Simulation summary

## Ru$_{2}$GeSi, (100)-oriented film, thickness ≈ 10 Å
HSEsol results
workfunction: 4.7 eV

## Hf$_{4}$Se$_{3}$STe$_{4}$, freestanding sheet
PBEsol results
remark: doubtful
workfunction: 4.8 eV

## metallic lead (Pb), (0001)-oriented film, thickness ≈ 12 Å
PBE results
workfunction: 3.8 eV

## ZrTiTeSe3, sheet
r2SCAN+SOC results
workfunction: 5.2 eV

## TiSnS$_{4}$ (#10), freestanding sheet, thickness 1 layer
LDA results
remark: doubtful
workfunction: 6.5 eV

## Co$_{2}$GeSi (#4), (100) face, 17.9-Å-thick slab
PBE results
workfunction: 4.5 eV

## rock-salt ZrN (Fm-3m), (001) surface, 11.4 Å film
BLYP results
workfunction: 2.1 eV
lab value: ZrN (Fm-3m): work function = 3.9 eV

## AuGaS$_{2}$ (#160), freestanding sheet, thickness of 4 layers
revPBE+D3(BJ) results
remark: doubtful
workfunction: 4.2 eV

## 4H-elemental silver (#194), (0001) face, 16.5-Å-thick slab
r2SCAN results
workfunction: 4.4 eV
lab value: Ag (phase not stated): work function = 4.26 eV (relatively uncertain, photoemission)

## ThCr2Si2-type BaPd$_{2}$As$_{2}$, (100) face, 4.5-Å-thick slab
PBEsol results
workfunction: 3.5 eV

## Zr2CN (P4/mmm), (110) surface, 9.3 Å film
AM05 results
workfunction: 2.8 eV

## MnP-type nickel monogermanide, (100) face, 10.5-Å-thick slab
r2SCAN results
workfunction: 4.7 eV